With HISS+SOC, we obtain for a film with its surfaces parallel to the (110) planes of CaBa2TeO6 (thickness of about 12 Å, with substitution of the outermost O by S) an ionization potential of 5.57 eV. With SCAN, we obtain for the (110) surface of β-cristobalite-type GeO2 (I-42d) (7.2 Å film) an ionization potential of 8.44 eV. Calculations on a 2D sheet of InSn2SbTe5 (No. 4) (2 monolayers) with optPBE-vdW yield an ionization potential of 4.63 eV. Calculations on a (10-11) film of AlP3 (about 10 Å thick) with BEEF-vdW yield an ionization potential of 4.87 eV. Calculations on the (11-20) CsGeBiBr6 surface (No. 149) (t_film = 7.3 Å) with WC yield an ionization potential of 6.45 eV. Calculations on the (010) VCsCl6 surface (No. 12) (t_film = 17.2 Å) with GGA-PBEsol yield an ionization potential of 7.04 eV. With GGA-PBEsol, we obtain for the (001) ordered Mg0.2Cd0.8O surface (No. 87) (t_film = 6.9 Å) an ionization potential of 4.94 eV. Calculations on a Se-for-S substitution in a sheet of hafnium(IV) sulfide (substitution level 1/24) with PBE0@PBE yield an ionization potential of 7.26 eV. Calculations on the (100) Cs2GeI4 surface (No. 139) (t_film = 14.5 Å) with r²SCAN yield an ionization potential of 4.88 eV. Calculations on the (010) PbTe2 surface (No. 58) (t_film = 11.8 Å) with BEEF-vdW yield an ionization potential of 4.40 eV. With r²SCAN, we obtain for the (001) Ruddlesden-Popper Cd2Rb3Cl7 surface (t_film = 13.1 Å) an ionization potential of 6.32 eV. Calculations on the (11-20) TlOsO3 surface (No. 148) (t_film = 10.7 Å) with GGA-PBEsol yield an ionization potential of 4.20 eV. Calculations on the (100) HgTl2GeTe4 surface (No. 121) (t_film = 12.5 Å) with AM05 yield an ionization potential of 5.03 eV. Calculations on the (010) CoLaC2 surface (No. 9) (t_film = 13.5 Å) with r²SCAN yield an ionization potential of 2.85 eV. Calculations on the (010) Zn3Mg2SSe4 surface (No. 8) (t_film = 8.1 Å) with MS1 yield an ionization potential of 6.16 eV. Calculations on the (010) SnZrCa2S6 surface (No. 14) (t_film = 10.5 Å) with GGA-PBEsol yield an ionization potential of 6.05 eV. Calculations on the (110) CuBaAs surface (No. 109) (t_film = 6.2 Å) with GGA-PBEsol yield an ionization potential of 3.14 eV. With HISS, we obtain for a sheet of YSI (Pmmn) (2 layers) an ionization potential of 7.66 eV. Calculations on the (001) yttrium nickelate surface (No. 62) (t_film = 5.1 Å) with HSE06 yield an ionization potential of 6.94 eV. Calculations on the (100) BiAu5S4 surface (No. 2) (t_film = 8.1 Å) with GGA-PBEsol yield an ionization potential of 5.29 eV. With r²SCAN, we obtain for the (010) surface of Fr2Zn2Te3 (C2/m) (4.5 Å film) (remark: doubtful: the cells may differ in a second way, such as a distortion that only some of them made, so their differences needn't come from the stated change) an ionization potential of 4.44 eV. Calculations on the (010) VHfO4 surface (No. 13) (t_film = 15.3 Å) with r²SCAN yield an ionization potential of 5.67 eV. Calculations on the (100) PdRb2H4 surface (No. 139) (t_film = 12.0 Å) with HSE06 yield an ionization potential of 5.37 eV. Calculations on a sheet of SnGeSTe (Pm) (1 layer) with r²SCAN (remark: doubtful) yield an ionization potential of 4.79 eV. With r²SCAN, we obtain for the (001) perovskite CrInO3 surface (t_film = 5.2 Å) (remark: not the ground state) an ionization potential of 5.18 eV. Calculations on the (100) ordered Ga0.2Al0.8As surface (No. 119) (t_film = 8.0 Å) with HSE06 yield an ionization potential of 5.77 eV. With vdW-DF2, we obtain for a 2D sheet of Sb3AsSe6 (No. 11) (1L nanosheet) an ionization potential of 5.27 eV. With HSEsol, we obtain for a 2D sheet of AsSeCl an ionization potential of 6.37 eV. With HSE12s, we obtain for the (100) Ruddlesden–Popper TiLaNaO4 surface (t_film = 5.6 Å) an ionization potential of 5.46 eV. With HSE06, we obtain for a 2D sheet of ZnSnSSe (remark: doubtful) an ionization potential of 6.15 eV. Calculations on the (11-20) ordered AlP0.75As0.25 surface (No. 156) (t_film = 9.7 Å) with HSE06 yield an ionization potential of 6.11 eV. With r²SCAN, we obtain for the (100) surface of Cd2ZnS2Te (Imm2) (6.2 Å film) (remark: doubtful: the cells may differ in a second way, such as a distortion that only some of them made, so their differences needn't come from the stated change) an ionization potential of 5.65 eV.